DFT results

We ran r²SCAN+rVV10//rev-vdW-DF2 on the surface reaction CH3OH* → CH3* + OH* on the (211) facet of Ir precovered with 1.6 acac nm⁻² (1.82 nm² cell, acac: acetylacetonate) (remark: not checked against measurements; the layer has a lower arrangement that the search missed; the search may have missed a lower arrangement of the layer) and found that its reaction energy relative to isolated adsorbed species, without coadsorbate interactions is -0.90 eV.